r²SCAN gives rhombohedral Lu3AlO6 [R-3] a theoretical least direct gap of 5.09 eV.

r²SCAN gives kesterite copper magnesium tin selenide a lattice thermal conductivity along a at 300 K by the Boltzmann equation in r2SCAN of 4.47 W/(m K), a lattice thermal conductivity along b at 300 K by the Boltzmann equation in r2SCAN of 4.47 W/(m K), a lattice thermal conductivity along c at 300 K by the Boltzmann equation in r2SCAN of 4.71 W/(m K), a free path beyond which half of the heat is carried at 300 K by the Boltzmann equation in r2SCAN of 174.6 nm, a mean lattice thermal conductivity with one isotope of each element at 300 K by the Boltzmann equation in r2SCAN of 4.59 W/(m K) and a share of the heat-carrying phonons' scattering that is by four-phonon collisions at 300 K by the Boltzmann equation in r2SCAN of 15.0 %.

HSE06+D3 gives orthorhombic Cu2ZnSiTe4 [Pmn2_1] a volume of 25.5 Å³ per atom.

r²SCAN predicts that a (001)-oriented surface of monoclinic Li3Zn3Ti6O16 [P2_1] has an ionization potential of 3.46 eV.

r²SCAN predicts that monoclinic Sc4GeTe3 [C2/m] has a net moment of 0.00 μB per atom.

r²SCAN gives monoclinic TiSi2O6 [C2/c] a density of 3.17 g/cm³, an energy above competing phases of 23 meV/atom and a cohesive energy of 6.53 eV/atom.

HSE06 predicts that monoclinic LiCa2Nb3O10 [P2_1/c] has a theoretical least direct gap of 3.74 eV.

r²SCAN gives orthorhombic ordered Mg0.4Cd0.6Se [Cmc2_1] an electronic permittivity of 5.32, a lowest optical vibration at Γ of 39 cm⁻¹ and a highest vibration at Γ, with the longitudinal shift of 308 cm⁻¹.

r2SCAN+rVV10 predicts that orthorhombic ScInS3 [Cmc2_1] has a lattice thermal conductivity in r2SCAN with dispersion forces at 300 K in the best direction of 8.4 W/(m K).

perturbation theory (r2SCAN) gives rhombohedral CdAl4Sb4S [R3m] an electronic permittivity, as AMSET was given it of 9.2.

r²SCAN gives orthorhombic ytterbium(II) bromide [Pnnm] a density of 5.62 g/cm³, an energy above competing phases of 16 meV/atom and a cohesive energy of 3.74 eV/atom.

r²SCAN gives a (100)-oriented surface of γ-Sr2GeSe4 a surface energy of 0.43 J/m².

r²SCAN predicts that tetragonal ZnAl2GeN4 [I-42m] has a lattice thermal conductivity in its best direction at 300 K by the Boltzmann equation in r2SCAN of 82.09 W/(m K).

r2SCAN, from the Fermi surface predicts that tetragonal TaNi3Pt4 [I4/mmm] has a mean plasma frequency of 2.84 eV.

r2SCAN+rVV10 gives orthorhombic CuHg2AlTe4 [Pmn2_1] an energy of formation of -0.27 eV per atom.

r2SCAN+rVV10 gives the (101) surface of Er2GaS [Cmcm] a surface energy of 1.16 J/m².

r2SCAN+rVV10 predicts that tetragonal InGe2Sb [I-42d] has a density of 5.51 g/cm³, an energy above competing phases of 177 meV/atom, a cohesive energy of 3.31 eV/atom and a states at Fermi level of 0.01 per eV per atom.

r²SCAN gives Ta6SiC3 [P21/m] a shear modulus of 113 GPa and a Young's modulus of 296 GPa.

vdW-DF3-opt2 predicts that trigonal Nb3W2Mo4 [P-3m1] has a density of 11.70 g/cm³, an energy above competing phases of 7 meV/atom and a states at Fermi level of 0.51 per eV per atom.

HSE06, with r2SCAN's spin-orbit correction gives cubic calcium indate [Fd-3m] a theoretical band gap in the photodiode of 3.56 eV.

r2SCAN0 gives Mg2CdO3 [Immm] a static permittivity of 17.1.

r²SCAN predicts that a (10-1)-oriented surface of monoclinic Zr5NbC6 [C2/m] has a work function of 3.71 eV.

r²SCAN gives a (100)-oriented surface of tetragonal YCu2Si2 [P4/nmm] a surface energy of 1.47 J/m².

r²SCAN gives a (331)-oriented surface of C15 yttrium dialuminide a surface energy of 1.42 J/m².